Computed values

According to r²SCAN, an O atom (bonded to 2 In and 1 Ga; 3.75 Å from the defect) at interstitial H (charge -1; as H on metal; nearest metals Zn at 1.6 Å, Zn at 1.7 Å, Zn at 3.0 Å, Ga at 3.1 Å and Zn at 3.2 Å) in InGaZnO4 in the amorphous phase (remark: such values missed their lab check; a learned potential made the glass; usually not the lowest form at this charge) has a C_Q (e²qQ/h) of ¹⁷O of 3.95 MHz and a ηQ of 0.74.
At the transition-state theory on r2SCAN+rVV10 level, tris(acetylacetonato)ruthenium adsorbed on amorphous Si3N4 film surface with NH2 and NH site densities of 4.3 and 4.3 nm⁻², respectively (2.33 nm² surface unit cell) (remark: not checked against measurements; one patch of a glass that a learned potential made; the slab has a lower form) shows an Arrhenius parameter Ea of molecular desorption at 250 °C of 1.08 eV, a log10 of the prefactor of molecular desorption in s⁻¹ at 250 °C of 20.3, a decadic logarithm of the molecular desorption rate constant in s⁻¹ at 150 °C of 7.5, a decadic logarithm of the molecular desorption rate constant in s⁻¹ at 250 °C of 10.0, a decadic logarithm of the molecular desorption rate constant in s⁻¹ at 350 °C of 11.6 and a decadic logarithm of the molecular desorption rate constant in s⁻¹ at 450 °C of 12.8.
According to LAK ΔSCF on r2SCAN geometries, a random atom in a-InGaZnO (In:Ga:Zn = 3:2:1) (without defects) (remark: not checked against measurements; a learned potential made the glass) has an In 3d BE shift vs. the defect-free film's In mean (highest of 4 sites) of 0.29 eV, an In 3d binding energy shift scatter (1σ, 4 sites) of 0.19 eV, a mean O 1s binding energy of 16 sites minus that of all O atoms in the defect-free film of -0.23 eV, a shift in O 1s core-electron binding energy (ΔCEBE) from the O average of the film without defects, minimum of 16 sites of -0.77 eV, an O 1s BE shift vs. the defect-free film's O mean (highest of 16 sites) of 0.26 eV and an O 1s binding energy shift scatter (1σ, 16 sites) of 0.33 eV.
According to RPBE//rev-vdW-DF2, the transfer of one H atom from adsorbed Cp to the Mo(110) surface to leave adsorbed cyclo[CCHCHCHCH] has a barrier height from the adsorbed reactant to the transition state of 0.78 eV.
According to a collision-limit estimate on CCSD(T)//PBE0-D3(BJ), the gas-phase reaction NiCl2(py) → NiCl2 + pyridine (py: pyridine) (remark: not checked against measurements; the program warned about an electronic state) has an upper limit of log10 k∞ (k∞ in s⁻¹) at 200 °C of 0.0, an upper limit of log10 k∞ (k∞ in s⁻¹) at 300 °C of 3.0 and an upper limit of log10 k∞ (k∞ in s⁻¹) at 400 °C of 5.2.
At the r2SCAN on r2SCAN+rVV10 geometries level, a surface Si atom (bonded to 3 O, and to Si of the adsorbate; 1.7 Å below the adsorbate-free surface's top heavy atom) beside reacted SiF2 (turned into F2HOSi (with OH from the slab, on Si)) on α-cristobalite SiO2(101) with 4.9 single silanols per nm² (coverage 0.61 per nm²) (remark: other products may be lower) shows an atoms-in-molecules (AIM) charge on Si in the ground state of 2.60 e and a Bader atomic charge q(Si) in the core-hole final state, hole charge counted of 2.20 e.
At the optB86b-vdW on r2SCAN geometries level, vacancy-mediated migration of aluminum in W2C (No. 162) (occupying the W lattice site, associated with a missing W atom) (remark: not checked against measurements) shows an impurity–vacancy binding energy (positive if attractive) of 0.06 eV.
At the transition-state theory with Eckart tunneling on PW6B95-D3(BJ)//ωB97X-D3(BJ) level, the protolytic elimination of HCl from BCl3 + CH3CH(CH3)OH to form BCl2OCH(CH3)2 in the gas phase (remark: the same calculation in ωB97M-V missed its lab check on rates) shows a base-10 logarithm of the limiting high-pressure rate constant k∞ in cm³ molecule⁻¹ s⁻¹ at 100 °C of -17.5, a base-10 logarithm of the limiting high-pressure rate constant k∞ in cm³ molecule⁻¹ s⁻¹ at 200 °C of -17.0, a base-10 logarithm of the limiting high-pressure rate constant k∞ in cm³ molecule⁻¹ s⁻¹ at 300 °C of -16.6 and a base-10 logarithm of the limiting high-pressure rate constant k∞ in cm³ molecule⁻¹ s⁻¹ at 400 °C of -16.3.
At the ωB97M-V//ωB97X-D3(BJ) level, dissociative electron ionisation of an isolated ReOF5 molecule giving neutral ReF5, O⁺ and 2 outgoing electrons (remark: not checked against measurements) shows a thermodynamic threshold energy at 0 K of 18.37 eV.
According to r²SCAN, an aluminum-site vacancy complexed with aluminum-site silicon (VAl–SiAl) in α-Al2O3 (defect charge of -2) has a net atomic charge from Bader analysis for one Al atom 1.1 Å from the center of the defect of 2.51 e, an average net Bader charge of 3 oxygen atoms at a distance of 1.7 Å from the defect centre of -1.67 e, an average net Bader charge of 3 oxygen atoms at a distance of 2.6 Å from the defect centre of -1.67 e, an average net Bader charge of 3 oxygen atoms at a distance of 2.7 Å from the defect centre of -1.64 e, an average net Bader charge of 3 oxygen atoms at a distance of 4.6 Å from the defect centre of -1.66 e and an average net Bader charge of 3 oxygen atoms at a distance of 4.7 Å from the defect centre of -1.64 e.
At the ωB97M-V//ωB97X-D3(BJ) level, the fragmentation pathway [ZrHF]⁺ → ZrF + [H]⁺ (gas phase) (remark: not checked against measurements; a ground state's spin is unsure) shows a dissociation energy D_0 of 9.46 eV.
According to RPBE//rev-vdW-DF2, the bond-breaking step that turns adsorbed CH3NH2 into adsorbed CH2NH2 plus hydrogen adatom on Al/Ir-terminated IrAl(110) (remark: not checked against measurements) has a reaction energy E_rxn, non-interacting separate adsorbates of -0.01 eV.
According to HSE, a carbon-site vacancy complexed with carbon-site chlorine (VC–ClC) in 4H-SiC (hh configuration (hexagonal C site + hexagonal C site), total magnetic moment 0 μB for q = +1 and 1 μB for q = 0) has a mass-weighted atomic displacement between the relaxed +1 and 0 charge states of 1.45 amu^½ Å and a max. atomic displacement, +1/0 of 0.25 Å.
According to B2GP-PLYP-D3(BJ)//ωB97X-D3(BJ), the gas-phase dissociative electron attachment e⁻ + B2Cl4 → BCl2BCl + Cl⁻ (parent molecule: diboron tetrachloride) (remark: not checked against measurements) has a thermodynamic threshold energy at 0 K of 1.18 eV.
At the collision-limit rate theory on r2SCAN-D4//ωB97X-D3(BJ) level, the gas-phase protolysis Co(tmeda)Cl2 + HCOOH → Co(tmeda)(HCOO)Cl + HCl (tmeda: tetramethylethylenediamine) (remark: the same calculation in ωB97M-V missed its lab check on rates; no saddle was found, and the real rate may be far lower; a second search found a slower path, over a saddle) shows a log10 rate constant (upper bound, cm3 molecule-1 s-1, 100 °C, high-P limit) of -14.8, a log10 rate constant (upper bound, cm3 molecule-1 s-1, 200 °C, high-P limit) of -13.9, a log10 rate constant (upper bound, cm3 molecule-1 s-1, 300 °C, high-P limit) of -13.3 and a log10 rate constant (upper bound, cm3 molecule-1 s-1, 400 °C, high-P limit) of -12.8.
At the rev-vdW-DF2 level, the reaction Rh(C2H4)2(acac)(g) + 23/4 O2(g) → Rh(s) + 2 C2H4(g) + 5 CO2(g) + 7/2 H2O(g) (acac: acetylacetonate) (remark: this method missed its lab check, putting depositions too far uphill) shows a reaction energy without zero-point or thermal corrections of -23.35 eV, a ΔG_rxn (200 °C, each gas at 1 bar) of -25.87 eV, a ΔG_rxn (300 °C, each gas at 1 bar) of -26.39 eV and a ΔG_rxn (400 °C, each gas at 1 bar) of -26.90 eV.
According to ωB97X-D3(BJ), the transition state of the gas-phase ligand exchange NbBr5 + SiH3N(CH3)2 → Nb(N(CH3)2)Br4 + SiH3Br (singlet path) has a r_Nb–Br (breaking bond) of 2.71 Å, a Mayer bond order of the breaking Nb–Br bond of 0.63, a r_Si–N (breaking bond) of 2.17 Å, a Mayer bond order of the breaking Si–N bond of 0.43, an incipient Nb–N bond distance of 2.14 Å and a Mayer bond index for the forming Nb-N bond of 0.66.
At the PBEsol on HSE06 geometries level, an oxygen-site vacancy (VO) in monoclinic HfO2 (charge +1, spin 1/2, on the O site with 3 Hf at a mean 2.08 Å, about C1 symmetry, nucleus: Hf with 6 O at 2.03 to 2.22 Å, 3.44 Å from the atom with the most spin) (remark: hardly checked against measurements for such a metal; the orbital term is left out, and may be large; the isotropic part lacks core polarization) shows an A_iso(¹⁷⁷Hf) of 67.2 MHz and a ¹⁷⁷Hf anisotropic hyperfine parameter b (A∥ = a + 2b) of 9.15 MHz.
According to BEEF-vdW on rescaled rev-vdW-DF2 geometries, substitutional Ge on one Si site 4.4 Å below the Si-terminated (112) surface of tetragonal MoSi2 (remark: the same calculation in rev-vdW-DF2 missed its lab check on pure metals) has a substitutional energy of Ge at the Si site (μ_Ge and μ_Si from the pure solids) of 0.69 eV.
According to r²SCAN, an In atom (neighbours O at 2.06, 2.10, 2.11, 2.17 and 2.22 Å; nearest metal In at 3.24 Å; 4.01 Å from the defect) at an O vacancy (charge +1; the missing O was bonded to 2 In and 1 Ga; nearest metals Ga at 1.7 Å, In at 2.0 Å, In at 2.1 Å, In at 3.1 Å and Ga at 3.2 Å) in amorphous In-Ga-Zn oxide (In:Ga:Zn = 4:2:3) (remark: a learned potential made the glass; this form is never the stable one in HSE06) has a s contribution to the local spin moment in the PAW sphere of 0.006 electrons, an on-site p spin magnetisation within the PAW radius of 0.004 electrons and a d contribution to the atomic spin moment inside the PAW sphere of 0.001 electrons.
According to DFT-LDA, Mg-Zr co-doped wurtzite AlN with 16.7% Mg and 16.7% Zr on the cation sites ((0001) monodomain film, in-plane biaxial strain 0%, a single quasi-random Al32Mg8Zr8N48 configuration) (remark: not checked against measurements) has an e33 of 2.62 C/m², an e31 of -0.76 C/m², an e15 of -0.34 C/m² and an e31,eff of a substrate-clamped thin film of -2.31 C/m².
According to r²SCAN, an O atom (bonded to 3 Ga; 3.98 Å from the defect) at interstitial H (charge -1; as H on metal; nearest metals Ga at 1.5 Å, Ga at 2.5 Å, In at 2.5 Å, Ga at 3.0 Å and Ga at 3.2 Å) in amorphous oxide of In and Ga in the atomic ratio 1:5 (remark: not checked against measurements; a learned potential made the glass; usually not the lowest form at this charge; includes a lasting rearrangement of the glass; without the cell's charged background, about 0.2 eV higher per unit of positive charge; with the core hole its sign may differ) has an initial-state oxygen 1s core-electron binding energy minus its mean value in the film without defects of 1.18 eV and an initial-state O 1s core-level binding energy shift relative to the same atom in the defect-free structure of 0.05 eV.
According to HSE06 ΔSCF, a Si atom (bonded to 3 Si at 2.36 to 2.51 Å; 2.1 Å from the defect's centre; 4.4 Å into the Si from the interface) at a Si vacancy (charge 0; 4.8 Å into the Si from the interface) in a stack of SiO2 on (110) silicon (remark: atoms' shifts narrowly missed their lab check; one small model of the interface; the frozen core made Si's shifts 12% too large in test molecules) has a change in the same atom's Si 2p binding energy on introducing the defect of 0.24 eV.
At the ωB97M-V//ωB97X-D3(BJ) level, the gas-phase dissociation RuI2(CO)4⁺ (rearranged) → RuI2(CO)3 + CO⁺ (remark: not checked against measurements) shows a dissociation energy D_0 of 7.47 eV.